## oxygen hop in the -1 charge state across the O-Si⁴⁺-O unit at site 40 of amorphous SiO2 sample E (123° and 119° Si-O-Si bridges)
PET-MAD (a learned potential) results
defect formation energy E_form (atom referenced to its energy in c-Si, reference host in the same charge state): 3.97 eV
total-energy change for the migration step: 1.09 eV

## B hopping along Si⁰-Si¹⁺-O at a Si(110)/SiO2 interface, model E (entry 47: Si-Si 2.34 Å, Si-O-Si 145°) with charge +1
HSE results
defect formation energy E_form (atom referenced to its energy in c-Si, reference host in the same charge state): 1.98 eV
total-energy change for the migration step: -2.20 eV
migration barrier: 0.223 eV

## F hopping along Ge(for Si³⁺)-O-Si³⁺ at a Si(110)/SiO2 interface, model D (across 13: Si-O-Si 137°) with charge -1
HSE06 (CP2K, on relaxed structures) results
defect formation energy E_form (atom referenced to its energy in c-Si, reference host in the same charge state): -2.17 eV
migration barrier: 1.85 eV

## germanium diffusion step along O-Si⁴⁺-O (around 21, 141° and 117° Si-O-Si angles) in model A of the -0.1%-strained Si(110)–SiO2 boundary with overall charge +1
r2SCAN (VASP, relaxed) results
defect formation energy E_form (atom referenced to its energy in c-Si, reference host in the same charge state): 4.43 eV
migration barrier: 0.18 eV

## Si⁰–Si²⁺–O diffusion pathway for hydrogen in the +1 charge state at the interface between (001) silicon and SiO2 (model A, entry 20: Si–Si = 2.36 Å, Si–O–Si = 139°)
HSE results
defect formation energy E_form (atom referenced to its energy in c-Si, reference host in the same charge state): -1.38 eV
total-energy change for the migration step: -0.168 eV
migration barrier: 1.66 eV

## Si(0)-Si(III)-O hop of Ga at a rough interface between (001)-oriented silicon and SiO2 (entry 2, 2.27 Å Si-Si bond, 124° Si-O-Si angle, system charge +1)
HSE06 (VASP, on a learned potential's structure) results
defect formation energy E_form (atom referenced to its energy in c-Si, reference host in the same charge state): -1.16 eV
total-energy change for the migration step: 3.68 eV

## Mg migration in the +2 charge state along O-Si⁴⁺-O in a-SiO2 (model A, around site 111, Si-O-Si angles 150° and 136°)
PET-MAD (a learned potential) results
defect formation energy E_form (atom referenced to its energy in c-Si, reference host in the same charge state): 1.30 eV
total-energy change for the migration step: -2.94 eV

## Cu hopping along O-Si⁴⁺-O in amorphous SiO2, model B (around 70: Si-O-Si 132° and 141°) with charge +1
HSE results
defect formation energy E_form (atom referenced to its energy in c-Si, reference host in the same charge state): -0.807 eV
total-energy change for the migration step: -3.32 eV
migration barrier: 0.00326 eV